MACE-MPA-0 (machine-learned potential) gives CoMoTi₂ [P4/mmm] an elastic constant C44 of 34.15 GPa, a Poisson's ratio (Hill average) of 0.383, a longitudinal speed of sound in a polycrystal of 5.465 km/s, a transverse speed of sound in a polycrystal of 2.383 km/s and an elastic Debye temperature of 328.8 K.

SevenNet-0 (machine-learned potential) gives CuNiIr₂ [P-6m2] an elastic constant C44 of 48.06 GPa, a Poisson's ratio (Hill average) of 0.377, a longitudinal speed of sound in a polycrystal of 4.414 km/s, a transverse speed of sound in a polycrystal of 1.964 km/s and an elastic Debye temperature of 280.2 K.

r2SCAN+rVV10 gives L12 Pt₃Sc an elastic constant C44 of 128.7 GPa, a Poisson's ratio (Hill average) of 0.299, a longitudinal speed of sound in a polycrystal of 4.693 km/s, a transverse speed of sound in a polycrystal of 2.511 km/s and an elastic Debye temperature of 333.7 K.

PBE+D3(BJ) gives HfSiO [P4/nmm] an elastic constant C44 of 102.8 GPa and a Poisson's ratio (Hill average) of 0.239.